Calculated properties

gaseous Si(nPr)(OMe)3, name: trimethoxy(propyl)silane; ωB97M-V//ωB97X-D3(BJ); O(2p) character of the hole left by vertical ionisation: 42 %; C(2p) character of the hole left by vertical ionisation: 41 %; H(1s) character of the hole left by vertical ionisation: 10 %; root-mean-square radius of the orbital emptied on vertical ionisation: 2.2 Å
gaseous Sn(OH)(dmamp), name: (1-dimethylamino-2-methyl-2-propoxo)(hydroxo)tin; ωB97M-V//ωB97X-D3(BJ); O(2p) character of the hole left by vertical ionisation: 31 %; Sn(5s) character of the hole left by vertical ionisation: 28 %; Sn(5p) character of the hole left by vertical ionisation: 27 %; C(2p) character of the hole left by vertical ionisation: 6 %; root-mean-square radius of the orbital emptied on vertical ionisation: 2.1 Å
gaseous Ga(O)H, name: hydridooxogallium; ωB97M-V//ωB97X-D3(BJ); O(2p) character of the hole left by vertical ionisation: 85 %; Ga(4p) character of the hole left by vertical ionisation: 12 %; root-mean-square radius of the orbital emptied on vertical ionisation: 1.1 Å
gaseous OiPr, name: isopropoxyl radical; ωB97M-V//ωB97X-D3(BJ); O(2p) character of the hole left by vertical ionisation: 76 %; C(2p) character of the hole left by vertical ionisation: 12 %; H(1s) character of the hole left by vertical ionisation: 10 %; root-mean-square radius of the orbital emptied on vertical ionisation: 1.3 Å
gaseous SnOF2, name: difluorooxotin; ωB97M-V//ωB97X-D3(BJ); O(2p) character of the hole left by vertical ionisation: 92 %; Sn(5p) character of the hole left by vertical ionisation: 4 %; root-mean-square radius of the orbital emptied on vertical ionisation: 1.0 Å
gaseous Ba(OH)2, name: dihydroxobarium; ωB97M-V//ωB97X-D3(BJ); O(2p) character of the hole left by vertical ionisation: 96 %; root-mean-square radius of the orbital emptied on vertical ionisation: 2.2 Å
gaseous CoOF, name: fluorooxocobalt; ωB97M-V//ωB97X-D3(BJ) (remark: spin-contaminated); O(2p) character of the hole left by vertical ionisation: 94 %; Co(3d) character of the hole left by vertical ionisation: 4 %; root-mean-square radius of the orbital emptied on vertical ionisation: 1.0 Å
gaseous SiOClBr, name: bromochlorooxosilicon; ωB97M-V//ωB97X-D3(BJ); O(2p) character of the hole left by vertical ionisation: 80 %; Br(4p) character of the hole left by vertical ionisation: 10 %; Cl(3p) character of the hole left by vertical ionisation: 5 %; root-mean-square radius of the orbital emptied on vertical ionisation: 1.5 Å
gaseous Be(OH)2, name: dihydroxoberyllium; ωB97M-V//ωB97X-D3(BJ); O(2p) character of the hole left by vertical ionisation: 98 %; root-mean-square radius of the orbital emptied on vertical ionisation: 1.7 Å
gaseous SiF3(O2CH), name: trifluoro(formato)silane; ωB97M-V//ωB97X-D3(BJ); O(2p) character of the hole left by vertical ionisation: 87 %; H(1s) character of the hole left by vertical ionisation: 8 %; root-mean-square radius of the orbital emptied on vertical ionisation: 1.3 Å
gaseous TaO2Br, name: bromodioxotantalum; ωB97M-V//ωB97X-D3(BJ); O(2p) character of the hole left by vertical ionisation: 96 %; root-mean-square radius of the orbital emptied on vertical ionisation: 1.7 Å
gaseous AsO2F, name: fluorodioxoarsenic; ωB97M-V//ωB97X-D3(BJ); O(2p) character of the hole left by vertical ionisation: 94 %; root-mean-square radius of the orbital emptied on vertical ionisation: 1.3 Å
gaseous Si(OH)2(OEt)2, name: diethoxydihydroxysilane; ωB97M-V//ωB97X-D3(BJ); O(2p) character of the hole left by vertical ionisation: 73 %; C(2p) character of the hole left by vertical ionisation: 18 %; H(1s) character of the hole left by vertical ionisation: 6 %; root-mean-square radius of the orbital emptied on vertical ionisation: 2.1 Å
gaseous Zr(OMe)4(NH3), name: amminetetramethoxozirconium; ωB97M-V//ωB97X-D3(BJ); O(2p) character of the hole left by vertical ionisation: 79 %; H(1s) character of the hole left by vertical ionisation: 14 %; C(2p) character of the hole left by vertical ionisation: 5 %; root-mean-square radius of the orbital emptied on vertical ionisation: 2.3 Å
gaseous YCl2(OMe), name: dichloro(methoxo)yttrium; ωB97M-V//ωB97X-D3(BJ); O(2p) character of the hole left by vertical ionisation: 65 %; Cl(3p) character of the hole left by vertical ionisation: 13 %; H(1s) character of the hole left by vertical ionisation: 12 %; C(2p) character of the hole left by vertical ionisation: 6 %; root-mean-square radius of the orbital emptied on vertical ionisation: 1.9 Å
gaseous Ge(O)Me2, name: dimethyloxogermanium; ωB97M-V//ωB97X-D3(BJ); O(2p) character of the hole left by vertical ionisation: 83 %; C(2p) character of the hole left by vertical ionisation: 12 %; root-mean-square radius of the orbital emptied on vertical ionisation: 1.4 Å
gaseous POF2, name: difluorooxophosphorus; ωB97M-V//ωB97X-D3(BJ); O(2p) character of the hole left by vertical ionisation: 28 %; P(3s) character of the hole left by vertical ionisation: 27 %; P(3p) character of the hole left by vertical ionisation: 22 %; F(2p) character of the hole left by vertical ionisation: 16 %; vacated-MO fraction outside the free atoms' occupied AO shells (vertical ionization): 7 %; root-mean-square radius of the orbital emptied on vertical ionisation: 1.5 Å
gaseous Ge(O)H2, name: dihydridooxogermanium; ωB97M-V//ωB97X-D3(BJ); O(2p) character of the hole left by vertical ionisation: 87 %; H(1s) character of the hole left by vertical ionisation: 12 %; root-mean-square radius of the orbital emptied on vertical ionisation: 1.2 Å
gaseous Mg(OEt)2, name: diethoxomagnesium; ωB97M-V//ωB97X-D3(BJ); O(2p) character of the hole left by vertical ionisation: 73 %; H(1s) character of the hole left by vertical ionisation: 18 %; C(2p) character of the hole left by vertical ionisation: 7 %; root-mean-square radius of the orbital emptied on vertical ionisation: 2.6 Å
gaseous AsOI, name: iodooxoarsenic; ωB97M-V//ωB97X-D3(BJ); O(2p) character of the hole left by vertical ionisation: 46 %; I(5p) character of the hole left by vertical ionisation: 36 %; As(4p) character of the hole left by vertical ionisation: 9 %; As(4s) character of the hole left by vertical ionisation: 6 %; root-mean-square radius of the orbital emptied on vertical ionisation: 2.0 Å
gaseous GaOI, name: iodooxogallium; ωB97M-V//ωB97X-D3(BJ); O(2p) character of the hole left by vertical ionisation: 86 %; Ga(4p) character of the hole left by vertical ionisation: 8 %; root-mean-square radius of the orbital emptied on vertical ionisation: 1.2 Å
gaseous HfCl3(OMe), name: trichloro(methoxo)hafnium; ωB97M-V//ωB97X-D3(BJ); O(2p) character of the hole left by vertical ionisation: 48 %; Cl(3p) character of the hole left by vertical ionisation: 35 %; H(1s) character of the hole left by vertical ionisation: 10 %; C(2p) character of the hole left by vertical ionisation: 6 %; root-mean-square radius of the orbital emptied on vertical ionisation: 2.2 Å
gaseous BaO, name: barium monoxide; ωB97M-V//ωB97X-D3(BJ); O(2p) character of the hole left by vertical ionisation: 74 %; Ba(5p) character of the hole left by vertical ionisation: 7 %; vacated-MO fraction outside the free atoms' occupied AO shells (vertical ionization): 17 %; root-mean-square radius of the orbital emptied on vertical ionisation: 1.5 Å
gaseous MgCl(OMe), name: chloro(methoxo)magnesium; ωB97M-V//ωB97X-D3(BJ); O(2p) character of the hole left by vertical ionisation: 76 %; H(1s) character of the hole left by vertical ionisation: 15 %; C(2p) character of the hole left by vertical ionisation: 6 %; root-mean-square radius of the orbital emptied on vertical ionisation: 1.3 Å
gaseous FeOCl, name: chlorooxoiron; ωB97M-V//ωB97X-D3(BJ) (remark: a ground state's spin is unsure; spin-contaminated); O(2p) character of the hole left by vertical ionisation: 93 %; Fe(3d) character of the hole left by vertical ionisation: 4 %; root-mean-square radius of the orbital emptied on vertical ionisation: 1.1 Å
gaseous Si(O)HBr, name: bromohydridooxosilicon; ωB97M-V//ωB97X-D3(BJ); O(2p) character of the hole left by vertical ionisation: 82 %; Br(4p) character of the hole left by vertical ionisation: 9 %; H(1s) character of the hole left by vertical ionisation: 5 %; root-mean-square radius of the orbital emptied on vertical ionisation: 1.4 Å
gaseous ZnCl(OiPr), name: chloro(isopropoxo)zinc; ωB97M-V//ωB97X-D3(BJ); O(2p) character of the hole left by vertical ionisation: 73 %; C(2p) character of the hole left by vertical ionisation: 17 %; root-mean-square radius of the orbital emptied on vertical ionisation: 1.5 Å
gaseous HfF2(OH)2, name: difluorodihydroxohafnium; ωB97M-V//ωB97X-D3(BJ); O(2p) character of the hole left by vertical ionisation: 94 %; root-mean-square radius of the orbital emptied on vertical ionisation: 1.9 Å
gaseous ReO3(OMe), name: methoxotrioxorhenium; ωB97M-V//ωB97X-D3(BJ); O(2p) character of the hole left by vertical ionisation: 98 %; root-mean-square radius of the orbital emptied on vertical ionisation: 1.6 Å
gaseous GaF2(OH), name: difluoro(hydroxo)gallium; ωB97M-V//ωB97X-D3(BJ); O(2p) character of the hole left by vertical ionisation: 92 %; F(2p) character of the hole left by vertical ionisation: 4 %; root-mean-square radius of the orbital emptied on vertical ionisation: 1.1 Å
gaseous SnF4(thf), name: tetrafluoro(tetrahydrofuran)tin; ωB97M-V//ωB97X-D3(BJ); O(2p) character of the hole left by vertical ionisation: 58 %; H(1s) character of the hole left by vertical ionisation: 22 %; C(2p) character of the hole left by vertical ionisation: 15 %; root-mean-square radius of the orbital emptied on vertical ionisation: 1.6 Å
gaseous IrF3(OH), name: trifluoro(hydroxo)iridium; ωB97M-V//ωB97X-D3(BJ) (remark: spin-contaminated); O(2p) character of the hole left by vertical ionisation: 63 %; Ir(5d) character of the hole left by vertical ionisation: 31 %; F(2p) character of the hole left by vertical ionisation: 6 %; root-mean-square radius of the orbital emptied on vertical ionisation: 1.4 Å